## diamond cubic Si, F–S defect pair (F_i–S_Si), charge-state-specific ground-state geometry
HSE06 results
P_min (q = 0), lowest principal value of the elastic dipole tensor Pij (P > 0 for expansion): 0.0 eV
middle principal value of the elastic dipole tensor Pij at q = 0 (positive = expands the crystal): 0.0 eV
largest principal value of the elastic dipole tensor in charge state 0 (positive for lattice expansion): 17.4 eV

## formation of the Cl⁺ fragment ion from gaseous InCl2(NSi2H6)⁺ by neutral loss of InCl(NSi2H6)
ωB97M-V//ωB97X-D3(BJ) results
remark: not checked against measurements; the ion is at best metastable
energy of dissociation at 0 K: 7.65 eV

## monoclinic HfO2(-111) hydroxylated to 2.3 bridged and 2.3 terminal OH groups/nm², Cl atom (in ClMoO2; bonded to Mo) of the adsorbed product of the step O-H* + MoO2Cl2 → O-MoO2Cl* + HCl, at a coverage of 0.76/nm²
r²SCAN+rVV10 results
remark: the product may have lower forms
bond distance R(Cl–Mo): 2.27 Å
vertical position with respect to the top non-H surface atom prior to adsorption: 2.9 Å

## (3-dimethylaminopropyl)dimethylindium adsorbed on bare Cu(111), coverage 1.14 per nm², reacted: split into InC6H15N (on Cu) and CH3 (on Cu), 1 In-C and 1 In-N bonds opened
rev-vdW-DF2 results
remark: the same calculation in r2SCAN+rVV10 missed its lab check; other products may be lower
reaction energy for chemisorption from the gas, with reaction at the surface (negative = exothermic): -1.38 eV

## trivalent silicon defect bonded to three oxygen atoms near the SiO2/Si(001) interface in model 2, 2.6 Å into the amorphous SiO2 from interface 1, total charge 0, reaction: Si-H + HCl → Si-Cl + H2
HSE06 results
remark: one path at one site in one model; not checked against measurements
energy of the initial state with respect to a lone neutral passivated site and a free HCl molecule: 0.19 eV
ETS − [E(neutral passivated site) + E(HCl, gas)]: 2.18 eV
EFS relative to isolated neutral passivated site + HCl(g): -0.16 eV
reaction energy referenced to isolated reactants, with the products fully separated: -0.22 eV

## the gas-phase ligand exchange Pt(acac)2 + BH3 → PtH(acac) + BH2OC(CH3)(CHC(CH3)(O)), acac: acetylacetonate
ωB97X-D3(BJ) results
B-O distance (new bond, second product): 1.53 Å
BO_Mayer(B–O) of the new bond in product 2: 1.58
Hirshfeld charge at the B center of the second product: 0.06 e

## a-InGaZnO (In:Ga:Zn = 1:3:2), O atom (neighbours Ga at 1.81 Å (which has 4 O), Zn at 1.93 Å (4 O), In at 2.09 Å (5 O)), quenched structure 4, no defects, broadening of 1 eV, energy axis shifted so the ZnO peak matches experiment
r²SCAN with a full core hole results
remark: such values missed their lab check; a learned potential made the glass
O K-edge absorption onset at a cross section of 0.25 Mb: 532.15 eV
centroid energy of the O K-edge absorption spectrum between 528 and 548 eV: 538.83 eV
O K-edge XANES peak energy (peak 1 of 4): 536.3 eV
hν at the 2nd of 4 O K-edge absorption maxima: 539.9 eV
photon energy at the 3rd of 4 O K-edge absorption maxima: 542.0 eV
O K-edge XAS peak position (4th of 4 peaks): 547.0 eV

## a-InGaZnO (In:Ga:Zn = 4:2:3), Zn atom (bonded to 4 O; 3.83 Å from the defect) at an O vacancy (charge +2; the missing O was bonded to 1 In, 1 Ga and 1 Zn; nearest metals Zn at 2.2 Å, In at 2.2 Å, Ga at 2.3 Å, Zn at 3.3 Å and In at 3.4 Å)
HSE06 on r²SCAN geometries results
remark: such values missed their lab check; a learned potential made the glass
electric quadrupole interaction constant C_Q(⁶⁷Zn): -18.8 MHz

## Ru (space group Fm-3m, no. 225), Pd substituting for Ru at an intrinsic stacking fault (ISF) on (111)
r²SCAN (VASP) results
relaxation volume at a bulk-like site far from the fault plane: 1.2 Å³

## S at the coincidence-site-lattice interface Ru(0001)/β-Si3N4(0001), areal solute density 1/1.58 nm⁻², commensurate 25:3 surface cells, θ = 30°, ε(Si3N4) = 2.6%, 2.6%
r2SCAN results
remark: not checked against measurements; an idealized interface, with no sites tried inside the Si3N4; includes a transfer of charge that parted faces wouldn't have
E_seg,FS (solute, bulk Ru substitutional site to Si3N4 fracture surface, negative if bound): -2.27 eV

## pristine Ru(0001) against a methylated amorphous SiO2 model of SiOCH bearing 2.8 Si-CH3 and 1.4 OH groups per nm², initial uptake of bis(ethylcyclopentadienyl)ruthenium after the inhibitor 1-hexyne (100 Pa; a layer with a one-molecule gap in each cell wherever it stays), gas-phase precursor at a pressure of 10 Pa
transition-state theory on rev-vdW-DF2//r²SCAN+rVV10 (no better than guessing on published processes) results
remark: this method missed its lab check on sticking probabilities; first steps on ideal surfaces, not a film's selectivity; one patch of a glass that a learned potential made; the slab may have a lower form; this approach missed its lab check on selectivity; uptake on Ru(0001) is rough; uptake on SiOCH may be too high
decadic logarithm of the uptake rate ratio r(Ru(0001))/r(SiOCH) at 250 °C: -8.2
decadic logarithm of the uptake rate ratio r(Ru(0001))/r(SiOCH) at 350 °C: -7.7

## polar orthorhombic (Pca21) HfO2 with Sm on 12.5% of the cation sites and compensating vacancies on 3.12% of the O sites, stress-free, single Hf28Sm4O62 special quasirandom structure, collective polarization reversal through the Pbcm intermediate with oxygen crossing the cation planes
r2SCAN results
remark: the same calculation in r2SCAN+rVV10 missed its lab check; real films switch at far lower fields
Ec,int from the path's maximum slope, forward direction: 22.1 MV/cm
Ec (intrinsic, max. path slope, backward): 31.6 MV/cm